{"formula": "LaLiTe₂", "sg": "R3̄m", "xc": "DFT (PBEsol)", "hole mass (harmonic mean over directions) [m_e]": 0.604, "shear modulus (Hill average) [GPa]": 16.63, "Young's modulus (Hill average) [GPa]": 42.73, "elastic constant C11 [GPa]": 61.62, "elastic constant C12 [GPa]": 21.60}
{"formula": "Ag₄Si", "sg": "Cmmm", "xc": "DFT (PBEsol)", "bulk modulus [GPa]": 108}
{"formula": "MoW₄Nb", "sg": "C2/m", "case": "uniaxially strained by -1.5% along [010]", "xc": "MACE-MPA-0 (machine-learned potential)", "lowest optical phonon at the zone centre (negative if imaginary) [cm⁻¹]": 143.3}
{"formula": "Ni₂BaP₂", "sg": "I4/mmm", "xc": "hybrid DFT (HSE06)", "density of states within about 0.2 eV of the Fermi level [states/eV per atom]": 0.455}
{"formula": "SnNiBaGe₂", "sg": "I4mm", "xc": "PBEsol+DMFT", "largest lasting moment of a d shell in the paramagnet [μB]": 0.046, "largest instantaneous moment of a d shell [μB]": 0.975, "mass enhancement of the quasiparticles": 1.117}
{"formula": "Sc₃SiTe₂", "sg": "C2/m", "xc": "mBEEF", "volume [Å³/atom]": 24}
{"formula": "LiSbSe2", "sg": "R-3m", "xc": "DFT (PBEsol)", "lowest optical phonon at the zone centre (negative if imaginary) [cm⁻¹]": 62.57}
{"formula": "Ga₂LuY₃B₂", "sg": "Cm", "xc": "DFT (r2SCAN)", "remark": "doubtful: the cell and its end members may not have kept one structure", "energy of mixing from Y3LuB4 and Y3LuGa4 in the Cm structure [meV/atom]": 196.8}